DFT results

## Ta2Si [I4/mcm], Li substituting for Ta, 1 in 16
DFT-HSE06 results
N(E) within ~0.4 eV of E_F: 0.412 states/eV per atom

## tetragonal intermetallic MgLa2 (110) surface [P4/mmm], 10.6-Å-thick slab
r2SCAN+SOC results
N(E) within ~0.2 eV of E_F: 1.298 states/eV per atom

## monoclinic Ba2IrCuS5O [Cm]
DFT-PBEsol results
remark: doubtful
N(E) within ~0.4 eV of E_F: 0.507 states/eV per atom

## trigonal intermetallic RhPd (0001) surface [P-3m1], 8.9-Å-thick slab
r2SCAN+SOC results
remark: doubtful: it includes the strain energy of another functional's geometry
surface energy: 1.3 J m-2